## Ba2CdTe3 (No. 62)
r²SCAN results
lowest formation energy of an AB + BA antisite defect pair: 2.51 eV

## Fe6CoGe (No. 166), elements: metals
r²SCAN results
lowest formation energy of an AB + BA antisite defect pair: 0.00 eV

## AgRhS2 (No. 11)
r²SCAN results
lowest formation energy of an AB + BA antisite defect pair: 3.72 eV

## Mn2Ge (Pnma)
r²SCAN results
lowest formation energy of an AB + BA antisite defect pair: 1.94 eV

## Mn5Ni8Sn3 (No. 221), elements: metals
r²SCAN results
lowest formation energy of an AB + BA antisite defect pair: -0.32 eV

## Zn2SnGeN4 (No. 31)
r²SCAN results
lowest formation energy of an AB + BA antisite defect pair: 0.42 eV

## KAg2SbS4 (No. 154)
r2SCAN+rVV10 results
lowest formation energy of an AB + BA antisite defect pair: 1.11 eV

## Th5NiBi3 (No. 193)
r²SCAN results
lowest formation energy of an AB + BA antisite defect pair: 1.75 eV

## CsGeTaS5 (No. 2), elements: metals
r²SCAN results
lowest formation energy of an AB + BA antisite defect pair: 1.28 eV

## Fe13Co3 (No. 221), elements: metals
r²SCAN results
lowest formation energy of an AB + BA antisite defect pair: -0.18 eV

## MgBeSi2P4 (No. 5), elements: metals
r2SCAN+rVV10 results
lowest formation energy of an AB + BA antisite defect pair: 0.37 eV

## Sr2CuFeO3S (No. 129)
r²SCAN results
lowest formation energy of an AB + BA antisite defect pair: 2.22 eV